Calculated properties

A sheet of TiS2 (space group P-3m1) (1 layer) was studied in PBE+D3(BJ), where its cleavage energy equals 0.5 J m⁻².

The (010) surface of Al6P2As3Sb (space group Cm) (6.1 Å film) was studied in r2SCAN, where its surface energy σ equals 0.8 J m⁻².

Within PET-OMat-S (machine-learned potential), a (001) slab of FeTi2S4 (space group C2/m) (15.0 Å film) is found to have a surface energy σ of 1.5 J m⁻².

A (11-20) slab of Cd2HgSeTe2 (space group P3m1) (9.0 Å film) was studied in HSE06, where its valence band maximum below the vacuum level equals 5.8 eV.

Within vdW-DF2, a (111) slab of L12 PdAu3 (7.1 Å film) (remark: doubtful: the reference from which the result counts may be unsound) is found to have a surface energy σ of 0.9 J m⁻².

Within PBE, Mn2SbBi (space group P-6m2) is found to have a volume of 22 Å³ per atom.

Within PBEsol, a substitutional Si impurity at the Bi site (Si_Bi) (4-fold site) in a sheet of Bi2OS2 (1 in 8) is found to have a calculated largest energy gap near the Fermi level of 0.909 eV and a calculated energy gap between occupied and unoccupied states of 0.000 eV.

Within PBE, GaAlPSb (space group R3m) is found to have a bulk modulus K of 61 GPa.